Computed values

Crystal & Space group & Theory & Modulus of elasticity in shear [GPa] & Tensile modulus [GPa] & measured \\
\hline
fcc copper & - & r²SCAN & 58 & 154 & shear modulus 46 GPa (fcc), Young's modulus 120 GPa (fcc) \\
Mn3CSb & R-3m & r²SCAN & 57 & 139 & - \\
Li3Co2Pt7Ga4 & P4/nmm & GGA-PBEsol & 70 & 187 & - \\
Ca2W2O7 & I4_1/a & r2SCAN+U & 93 & 232 & - \\
NaNbN2 & R-3m & r²SCAN & 103 & 249 & - \\
MnFe3In3GaO12 & P6_3/mmc & r2SCAN+U & 74 & 197 & - \\
TiMo6Se8 & P-1 & r2SCAN+rVV10 & 39 & 99 & - \\
Cu2Ge3O8 & C2/m & r2SCAN+U & 79 & 205 & - \\
NdFeC2 & Cc & r²SCAN & 93 & 231 & - \\
ScF3 & Pnna & r²SCAN & 8 & 22 & - \\
Ti3V2N5 & P2/c & r²SCAN & 188 & 460 & - \\
CaC2 (calcium dicarbide) & R-3m & r²SCAN & 33 & 87 & - \\
pyrite-type germanium(IV) oxide & - & r²SCAN & 171 & 426 & GeO2 (amorphous): Young's modulus 43.1 GPa; GeO2 (rutile structure, P42/mnm): shear modulus 150.8 GPa (298 K, isotropic average) \\
CrTiNb8O7 & P4/mmm & r²SCAN & 121 & 306 & - \\
FeTa3O6F6 & P-1 & r2SCAN+U+rVV10 & 51 & 100 & - \\
NiBe2 & P6_3/mmc & r²SCAN & 121 & 294 & - \\